Calculated properties

Compound & Space group & Method & Formation enthalpy [eV/atom] \\
\hline
HfTaMo4 & Cmmm & DFT-PBEsol & -0.14 \\